Simulation summary

According to a thermal average over PBEsol's bands (fitted to HSE06's), MoSe2 (molybdenum diselenide) in P63/mmc, #194 (carriers: holes) has a hole conductivity effective mass (HSE06 bands) of 0.785 m₀. At the a thermal average over PBEsol's bands (fitted to HSE06's, with spin-orbit coupling) level, AgMg2AlTe4 in I-42m, #121 (carriers: holes) shows a hole conductivity effective mass (HSE06 bands) of 0.809 m₀. According to a thermal average over PBEsol's bands (fitted to HSE06's, with spin-orbit coupling), chalcopyrite copper aluminum ditelluride has a hole conductivity effective mass (HSE06 bands) of 0.497 m₀. According to a thermal average over PBEsol's bands (fitted to HSE06's, with spin-orbit coupling), Y3Au3Bi4 in I-43d, #220 (carriers: holes) has a hole conductivity effective mass (HSE06 bands) of 1.095 m₀. At the a thermal average over PBEsol's bands (fitted to HSE06's, with spin-orbit coupling) level, Cu2AuNbTe4 in P-42m (carriers: holes) shows a hole conductivity effective mass (HSE06 bands) of 0.396 m₀. According to a thermal average over PBEsol's bands (fitted to HSE06's), TlYS2 in R-3m, #166 (carriers: both) has a hole conductivity effective mass (HSE06 bands) of 0.344 m₀. At the a thermal average over PBEsol's bands (fitted to HSE06's, with spin-orbit coupling) level, GaP (gallium phosphide) shows a hole conductivity effective mass (HSE06 bands) of 0.490 m₀. According to a thermal average over PBEsol's bands (fitted to HSE06's), 2H-molybdenum disulphide (carriers: holes) has a hole conductivity effective mass (HSE06 bands) of 0.723 m₀.